Calculated properties

| compound | symmetry | case | theory | remark | result | experiment |
|---|---|---|---|---|---|---|
| ZrHfO4 | No. 115 | - | r2SCAN | doubtful | hole effective mass mh* harmonically averaged over directions 1.560 m₀ | - |
| CoRuAl | F-43m | - | LAK | - | net magnetic moment μ 0.98 μ_B/atom | - |
| Ti3AlB2 | P63/mmc | on the lattice of Ti3AlC2 | PBE | - | avg. NN distance rNN 2.265 angstrom; average distance from the B site to its 6 nearest neighbors 2.181 angstrom | - |
| MnS | No. 194 | - | HSE03 | not the ground state | maximum spin magnetic moment on a single atom 4.420 μB | MnS (α, Fm-3m): ordered moment = 5 μB (for Mn, 4.2 K) |
| ScLa3O6 | No. 146 | - | SevenNet-l3i5 (machine-learned potential) | without LO-TO splitting | highest phonon wavenumber at q = 0 (without LO–TO splitting) 552 cm^-1 | - |
| MoW3O12 | No. 75 | - | LDA | doubtful | electron effective mass m* 0.23 m₀ | - |
| Cu2Sc | No. 139 | pressure: 10 GPa | r2SCAN | - | DOS within ~0.2 eV of EF 0.339 states/eV per atom; average Fermi velocity 5.480 10⁵ m/s | - |
| Bi3SbTe6 | No. 160 | (0001) biaxial strain, ε = -3% | LDA | - | strain energy Es 13.81 meV atom⁻¹; ⟨σ∥⟩ (tension positive) -2.328 GPa | - |
| WS2 | - | sheet | PBE | - | IP 5.71 eV | - |
| PbSe | - | freestanding sheet, -0.5% in-plane uniaxial strain perpendicular to the shortest lattice vector | HSE06 | - | conduction band minimum below the vacuum level 3.01 eV | - |
| hexagonal diamond (C) | - | - | PBE | - | shear modulus (VRH average) 528.9 GPa; E_Hill 1125 GPa; c11 1185 GPa; c12 90.22 GPa; c13 7.59 GPa | C (cubic, Fd-3m): shear modulus = 532.23 GPa (298 K, quasi-isotropic); C (diamond, Fd-3m): Young's modulus = 1200 GPa (natural diamond) |
| rock-salt NaBr | Fm-3m | at 1.5 GPa | GW (G0W0 from PBE) | - | calculated smallest valence-to-conduction band gap at the same k-point 6.806 eV | NaBr (rock-salt, Fm-3m) at ambient pressure: band gap = 7.5 eV (approximate) |